DFT results

[r2SCAN+rVV10] Ge(111) surface with each top-layer Ge bonded to one Cl, after 1.6 O/nm² are adsorbed, 1.25 nm² surface cell (remark: a rebuilt layer, which a real surface needn't reach; from a provisional projection): average ICOHP(O–Ge) (added O bound to 2 Ge, one or more of which sit over 0.6 Å above it) = -7.06 eV, average ICOBI(O–Ge) (added O bound to 2 Ge, one or more of which sit over 0.6 Å above it) = 0.75